DFT results

RhPdO2 delafossite, uniaxial [0001] strain of -0.8%; MACE-MPA-0 (machine-learned potential); energy relative to the unstrained cell: 0.563 meV/atom; uniaxial stress, positive in tension: -1.799 GPa
tetragonal RuAl2 [#139], +1.5% (100) biaxial strain, out-of-plane dimension fixed; SG4; energy relative to the unstrained cell: 7.507 meV/atom; mean in-plane stress, positive in tension: 5.811 GPa
TeI4 [I41/amd], +2.25% uniaxial strain along [001], other dimensions held; r²SCAN+D3(BJ); energy relative to the unstrained cell: 1.074 meV/atom; uniaxial stress, positive in tension: 0.360 GPa
Cd4Hg2SeSTe4 [C222], +1% biaxial strain in the (001) plane; PBEsol; energy relative to the unstrained cell: 0.628 meV/atom; mean in-plane stress, positive in tension: 0.379 GPa
tetragonal perovskite SrHfO3, uniaxial [110] strain of +1.5%; r2SCAN; energy relative to the unstrained cell: 2.493 meV/atom; uniaxial stress, positive in tension: 4.074 GPa
tetragonal ZrNbPd12Sb2 [#139], uniaxial [100] strain of -0.8%; PET-OMat-S (machine-learned potential); energy relative to the unstrained cell: 0.293 meV/atom; uniaxial stress, positive in tension: -0.709 GPa
2H-CuAlO2, biaxially strained by +0.5% in the (10-10) plane; rigid-ion Morse (force field); energy relative to the unstrained cell: 0.813 meV/atom; mean in-plane stress, positive in tension: 2.621 GPa
tetragonal MoNi9As2 [#123], biaxially strained by +1.2% in the (110) plane; SevenNet-l3i5 (machine-learned potential); energy relative to the unstrained cell: 2.731 meV/atom; mean in-plane stress, positive in tension: 3.130 GPa
FeCo7 [Fm-3m], -2% biaxial strain in the (001) plane; CHGNet 0.3.0 (machine-learned potential); energy relative to the unstrained cell: 2.604 meV/atom; mean in-plane stress, positive in tension: -2.211 GPa
monoclinic ordered Mo0.75W0.25O3 [#8], +3% (001) biaxial strain, out-of-plane dimension fixed; r²SCAN+rVV10; energy relative to the unstrained cell: 18.01 meV/atom; mean in-plane stress, positive in tension: 7.407 GPa
tetragonal Ag6GeSO8 [#141], biaxially strained by -0.5% in the (001) plane; r2SCAN; energy relative to the unstrained cell: 0.242 meV/atom; mean in-plane stress, positive in tension: -0.403 GPa
rhombohedral Ag3NO3Se [#161], uniaxial [1-100] strain of +0.5%; PET-MAD-S 1.6 (machine-learned potential); energy relative to the unstrained cell: 0.007 meV/atom; uniaxial stress, positive in tension: 0.075 GPa
cubic LiLuNiPb [#216], +1.5% (001) biaxial strain, out-of-plane dimension fixed; PBEsol; energy relative to the unstrained cell: 4.557 meV/atom; mean in-plane stress, positive in tension: 2.769 GPa
monoclinic BaAl2ZrO6 [#14], biaxially strained by +1.2% in the (001) plane; rigid-ion Morse (force field); energy relative to the unstrained cell: 1.946 meV/atom; mean in-plane stress, positive in tension: 1.960 GPa
orthorhombic CaEuFe4Si4 [#65], biaxially strained by -3% in the (010) plane; MACE-MPA-0 (machine-learned potential); energy relative to the unstrained cell: 14.62 meV/atom; mean in-plane stress, positive in tension: -4.895 GPa
hexagonal U2Ni3Al [#194], uniaxial [11-20] strain of +1.6%; SevenNet-0 (machine-learned potential); energy relative to the unstrained cell: -10.18 meV/atom; uniaxial stress, positive in tension: -3.652 GPa
hexagonal Nb6CuAsP [#174], biaxially strained by +1.2% in the (0001) plane; PET-MAD-S 1.6 (machine-learned potential); energy relative to the unstrained cell: 4.752 meV/atom; mean in-plane stress, positive in tension: 3.673 GPa
monoclinic La4Rh2Cu3Au [#8], +2% (001) biaxial strain, out-of-plane dimension fixed; PET-MAD-S 1.6 (machine-learned potential); energy relative to the unstrained cell: 7.856 meV/atom; mean in-plane stress, positive in tension: 2.655 GPa
Pd7Al [I4/mmm], +0.8% biaxial strain in the (001) plane; r2SCAN (remark: doubtful); energy relative to the unstrained cell: 0.958 meV/atom
Ca3SiO [Imma], -1% uniaxial strain along [010]; SOGGA; energy relative to the unstrained cell: 0.874 meV/atom; uniaxial stress, positive in tension: -1.288 GPa
Mg2C [Fm-3m], +2% uniaxial strain along [111], other dimensions held; SCAN+rVV10; energy relative to the unstrained cell: 2.881 meV/atom; uniaxial stress, positive in tension: 3.396 GPa
trigonal ordered Si0.25Ge0.75 [#156], biaxially strained by -1.5% in the (0001) plane; PBEsol; energy relative to the unstrained cell: 6.218 meV/atom; mean in-plane stress, positive in tension: -2.969 GPa
coesite (SiO2) [C2/c], +1.6% biaxial strain in the (010) plane, other dimensions held; PET-MAD-S 1.6 (machine-learned potential); energy relative to the unstrained cell: 4.677 meV/atom; mean in-plane stress, positive in tension: 4.082 GPa
tetragonal Ta2Co2Al [#127], biaxially strained by +3% in the (001) plane; LDA (remark: doubtful); energy relative to the unstrained cell: 20.62 meV/atom
orthorhombic BaCr2O5 [#59], uniaxial [001] strain of +3%; r²SCAN+rVV10; energy relative to the unstrained cell: 1.394 meV/atom; uniaxial stress, positive in tension: 1.128 GPa
hexagonal HfFe6Ge6 [#191], -2.4% (10-10) biaxial strain, out-of-plane dimension fixed; PET-OMat-S (machine-learned potential); energy relative to the unstrained cell: 14.40 meV/atom; mean in-plane stress, positive in tension: -7.489 GPa
hexagonal Zr5BSn3 [#193], uniaxial [1-100] strain of -0.5%; PET-OMat-S (machine-learned potential); energy relative to the unstrained cell: 0.319 meV/atom; uniaxial stress, positive in tension: -0.968 GPa
cubic ordered MnRu2Sb0.25As0.75 [#221], ε = -2.25% along [001], all other strain components zero; PET-OMat-S (machine-learned potential); energy relative to the unstrained cell: 6.490 meV/atom; uniaxial stress, positive in tension: -6.649 GPa
ferroelectric orthorhombic ZrO2, biaxially strained by +3% in the (010) plane; PBEsol (remark: doubtful: two programs disagree under PBEsol); energy relative to the unstrained cell: 21.18 meV/atom
hexagonal Te2Se [#186], ε = +3% along [0001], all other strain components zero; MACE-MPA-0+D3(BJ) (machine-learned potential) (remark: doubtful: it relaxed to a cell whose proportions differ from the given one's by over 8%); energy relative to the unstrained cell: 2.607 meV/atom; uniaxial stress, positive in tension: 0.915 GPa
monoclinic LaYFe2CSi2 [#8], uniaxial [010] strain of -2.4%; SevenNet-0 (machine-learned potential); energy relative to the unstrained cell: 3.155 meV/atom; uniaxial stress, positive in tension: -2.454 GPa
tetragonal SrCu2O2 [#141], biaxially strained by -2% in the (100) plane; MACE-MPA-0 (machine-learned potential); energy relative to the unstrained cell: 6.409 meV/atom; mean in-plane stress, positive in tension: -3.542 GPa